| crystal | symmetry | system | functional | remark | result |
|---|---|---|---|---|---|
| PbCuTe2 | P4/mmm, No. 123 | - | DFT (LDA) | - | lowest optical phonon at the zone centre (negative if imaginary) -58.87 cm⁻¹ |
| ordered Si0.5Ge0.25Sn0.25 | P3m1, No. 156 | +2.4% (11-20) biaxial strain, out-of-plane dimension fixed | PBE+rVV10L | - | density of states within about 0.2 eV of the Fermi level 0.205 states/eV per atom |
| ordered In0.25Ga0.75Te | P3m1, No. 156 | ε_[1-100] = +1%, uniaxial | SevenNet-l3i5+D3(BJ) (machine-learned potential) | - | volume 31.1 Å³ per atom |
| Zr3GeO8 | P2/m, No. 10 | - | MACE-MPA-0 (machine-learned potential) | - | lowest optical phonon at the zone centre (negative if imaginary) 49.97 cm⁻¹ |
| Nb3Co3SnGeSi2 | Pm, No. 6 | [100] axis strained by +2%, remaining dimensions unchanged | DFT-r2SCAN | doubtful: the cells may differ in a second way, such as a distortion that only some of them made, so their differences needn't come from the stated change | shortest distance from Co to its first shell of neighbours 2.232 Å; longest distance from Co to its first shell of neighbours 2.647 Å |
| SnGeO2 | P4mm | - | rev-vdW-DF2 | - | formation energy -1.33 eV per atom |
| Cu2Sb-type MnAlGe | P4/nmm | - | SevenNet-l3i5 (machine-learned potential) | - | formation energy -0.24 eV per atom |
| NbMo3S8 | Pmm2, No. 25 | ε_[001] = +1.5%, uniaxial | PBE+D3(BJ) | - | density of states within about 0.4 eV of the Fermi level 0.238 states/eV per atom; energy relative to the unstrained cell 2.312 meV/atom; uniaxial stress, positive in tension 2.978 GPa |
| Cs2PbSnBr6 | P4/m | on the lattice of Cs2PbSnI6 | PBE0@PBE | - | calculated smallest direct gap 2.757 eV |
| ordered Sn0.2Si0.8C | P3m1, No. 156 | - | DFT-PBE | - | hole mass (harmonic mean over directions) 0.609 m_e |
| ScVAs2Cl2 | Pm | - | r2SCAN+rVV10 | doubtful: it includes the strain energy of another functional's geometry | formation energy -1.05 eV per atom |
| Pt4C | Pm-3m | - | DFT-PBE | - | volume 14.4 Å³ per atom |